Simulation summary

Ba5Sn3 (space group I4/mcm) by r²SCAN => formation energy from the elements -0.8 eV per atom
GaRhY (space group Pnma, #62) by r²SCAN => formation energy from the elements -0.9 eV per atom
strontium hexaborate (space group P1, #1) by r2SCAN+rVV10 => formation energy from the elements -2.7 eV per atom
LaBaON (space group Cc, #9) by r2SCAN+rVV10 => formation energy from the elements -2.1 eV per atom
RhAgRb$_{2}$I$_{6}$ (space group P-3m1, #164) by r2SCAN+rVV10 => formation energy from the elements -0.8 eV per atom
RbNa2AuO2 (space group Pnnm) by r²SCAN => formation energy from the elements -1.2 eV per atom
RbClF$_{4}$ (space group P4/m, #83) by r²SCAN => formation energy from the elements -1.5 eV per atom
La$_{2}$PbS$_{4}$ (space group Pnma, #62) by r2SCAN+rVV10 => formation energy from the elements -1.9 eV per atom
Nb$_{2}$CsHO$_{5}$ (space group Pna2$_{1}$, #33) by PBE0 => formation energy from the elements -2.3 eV per atom
AlKTe$_{2}$ (space group I4/mcm, #140) by r²SCAN => formation energy from the elements -1.0 eV per atom
Na3TaO4 (space group P2/c) by r²SCAN => formation energy from the elements -2.5 eV per atom
Tb3Fe2N5 (space group Immm) by r²SCAN => formation energy from the elements -1.3 eV per atom